Compound, Case, Functional, Result
gaseous NCl3, name: nitrogen trichloride, ωB97M-V//ωB97X-D3(BJ), Cl 3p character of the orbital vacated on vertical ionization 57 %; N 2p character of the orbital vacated on vertical ionization 34 %; N 2s character of the orbital vacated on vertical ionization 8 %; r_rms of the orbital vacated on vertical ionisation 1.7 angstrom
gaseous AuCl(CNMe), name: chloro(methyl isocyanide)gold, ωB97M-V//ωB97X-D3(BJ), Cl 3p character of the orbital vacated on vertical ionization 79 %; Au 5d character of the orbital vacated on vertical ionization 17 %; r_rms of the orbital vacated on vertical ionisation 1.7 angstrom
gaseous WCl5(NH2), name: amidopentachlorotungsten, ωB97M-V//ωB97X-D3(BJ), Cl 3p character of the orbital vacated on vertical ionization 48 %; N 2p character of the orbital vacated on vertical ionization 48 %; W 5d character of the orbital vacated on vertical ionization 4 %; r_rms of the orbital vacated on vertical ionisation 2.2 angstrom
gaseous PCl4, name: phosphorus tetrachloride, ωB97M-V//ωB97X-D3(BJ), Cl 3p character of the orbital vacated on vertical ionization 57 %; P 3s character of the orbital vacated on vertical ionization 21 %; P 3p character of the orbital vacated on vertical ionization 18 %; r_rms of the orbital vacated on vertical ionisation 2.1 angstrom
gaseous IrCl4, name: iridium tetrachloride, ωB97M-V//ωB97X-D3(BJ), Cl 3p character of the orbital vacated on vertical ionization 100 %; r_rms of the orbital vacated on vertical ionisation 2.2 angstrom
gaseous YCl3(OH2), name: aquatrichloroyttrium, ωB97M-V//ωB97X-D3(BJ), Cl 3p character of the orbital vacated on vertical ionization 99 %; r_rms of the orbital vacated on vertical ionisation 2.6 angstrom
gaseous CCl4, name: carbon tetrachloride, ωB97M-V//ωB97X-D3(BJ), Cl 3p character of the orbital vacated on vertical ionization 100 %; r_rms of the orbital vacated on vertical ionisation 2.1 angstrom
gaseous GeCl3(OH), name: trichloro(hydroxy)germane, ωB97M-V//ωB97X-D3(BJ), Cl 3p character of the orbital vacated on vertical ionization 99 %; r_rms of the orbital vacated on vertical ionisation 2.2 angstrom